bare Mo(110), reaction SiMe3(NMe2) → SiMe3* + NMe2* (SiMe3(NMe2) = (dimethylamino)trimethylsilane), 1.12 nm² cell
functional: RPBE//r²SCAN+rVV10
remark: not checked against measurements
reaction energy from the separated reactants to the adsorbed products: -0.32 eV

tetragonal Na3Hg2 in P4_2/mnm, r2SCAN-relaxed structure
functional: r²SCAN+SOC + Boltzmann transport with a constant mean free path
remark: not checked against measurements
relative resistivity change in a transverse magnetic field (orbital effect, averaged over three axes, B times mean free path of 100 T nm): 4.4 %
relative resistivity change in a transverse magnetic field (orbital effect, averaged over three axes, B times mean free path of 1000 T nm): 84 %
longitudinal orbital magnetoresistance Δρ/ρ at Bℓ = 100 T nm, averaged over three axes: 2.2 %
longitudinal orbital magnetoresistance Δρ/ρ at Bℓ = 1000 T nm, averaged over three axes: 28 %

aqueous Si-Ge scission with HF2⁻ as the etching species (SiH2(OH)-GeH3 cluster for SiGe), explicit solvation by 3 further H2O, 1 mol dm⁻³ etchant, by an associative mechanism
functional: LC-ωPBE-D3(BJ)/SMD//B3LYP-D4
remark: this method missed its lab check
product-complex free energy at 25 °C, referenced to the free reactants: -81.8 kJ mol⁻¹

cubic copper (Cu) in Fm-3m, freestanding 1.24-nm-thick (111)-oriented thin film, 6 layers of atoms, upper face decorated with ordered hydrogen adatoms at an areal density of 9 nm⁻²
functional: r²SCAN
relaxed interlayer spacing d_1,2 (layers numbered from the top): 2.092 Å
relaxed interlayer spacing d_2,3 (layers numbered from the top): 2.062 Å
relaxed interlayer spacing d_3,4 (layers numbered from the top): 2.065 Å

Ge–Si bond oxidation in GeH2(SiH3)-SiH3 (SiGe model cluster) by aqueous ClO⁻, 3 extra explicit waters, c(etchant) = 1 mol/L, oxidation in one step
functional: ωB97M-V/SMD//B3LYP-D4
remark: this method missed its lab check; the change with temperature is unreliable; ωB97M-V's barriers for Ge and SiGe are far above those from measured etch rates
activation free energy at 80 °C (largest rise from the reactants or any earlier minimum): 67.6 kJ mol⁻¹
decadic logarithm of the Eyring–Polanyi rate per bond in s⁻¹ at 80 °C with etchant at 1 mol dm⁻³: 2.9

amorphous Ga-Zn oxide (Ga:Zn = 1:1), O atom (bonded to 1 Ga and 3 Zn; 3.49 Å from the defect) at an O vacancy holding one H (charge -1; as H on metal; the missing O was bonded to 2 Ga and 2 Zn; nearest metals Zn at 1.9 Å, Ga at 2.1 Å, Ga at 2.1 Å, Zn at 2.2 Å and Zn at 3.2 Å)
functional: HSE06 on r²SCAN geometries
remark: such values missed their lab check; a learned potential made the glass; metals trap two of the electrons, and in HSE06 such forms are almost never as stable as charge +1
NQCC C_Q for ¹⁷O: -2.20 MHz

monoclinic ZrO2 in P21/c, F on O's site, charge 0, spin 1/2, on the O site with 3 Zr at a mean 2.09 Å, about C1 symmetry, nucleus: Zr with 6 O at 2.09 to 2.29 Å and 1 F at 2.22 Å, with the most spin
functional: PBEsol on HSE06 geometries
remark: hardly checked against measurements for such a metal; much of the isotropic part may be the PAW potential's error; the isotropic part is numerically unsure by about 3 MHz; the orbital term is left out, and may be large; the isotropic part lacks core polarization
isotropic component of the ⁹¹Zr hyperfine tensor: 28.4 MHz

clean (110) facet of W, reaction HfCp(NMe2)3 → C11H22HfN3* + H* (by C-H scission; HfCp(NMe2)3 = (cyclopentadienyl)tris(dimethylamido)hafnium) at a full inhibitor layer of acetylacetone (enol) (bound by Hacac → C5H7O2* + ½ H2; 2.7 per nm²), less one molecule per cell,, surface cell area 1.48 nm²
functional: r²SCAN+rVV10
length of the reacting C–H bond in the transition-state structure: 1.46 Å
length of the reacting H–W bond in the transition-state structure: 1.84 Å
length of the reacting C–W bond in the transition-state structure: 2.33 Å

gaseous SiF2(OH), name: difluoro(hydroxo)silicon
functional: ωB97X-D3(BJ)
Hirshfeld atomic charge of Si: 0.50 e
Hirshfeld charge per F atom: -0.19 e
charge on the hydroxy group from Hirshfeld population analysis: -0.11 e
Hirshfeld ρs(Si): 0.76
spin population (Hirshfeld) of each fluorine atom: 0.07
spin population (Hirshfeld) of the hydroxido ligand: 0.11

gas-phase dissociation SnCl2(OiPr)⁺ → SnCl(OiPr) + Cl⁺
functional: ωB97M-V//ωB97X-D3(BJ)
remark: not checked against measurements; the ion is at best metastable
ΔE_diss(0 K): 6.72 eV

H-covered Si(001)-2×1, strained by −3.0% in its plane, reaction H* + H* → H2(g) (recombinative desorption) at the two atoms of one dimer (Si-H and Si-H), 2.22 nm² cell
functional: ωB97M-V//r²SCAN+rVV10 with a CCSD(T) cluster correction
remark: r2SCAN+rVV10 missed its lab check on barriers
activation energy: 2.94 eV
reverse reaction barrier relative to the adsorbed product state: 0.74 eV

a single Cu adatom on diamond(111), with one H on each top C atom
functional: GGA-PBEsol
remark: the same calculation in r2SCAN+rVV10 missed its lab check on barriers; a lower site between the capping atoms may have been missed
ΔE_hop, easy direction: 0.012 eV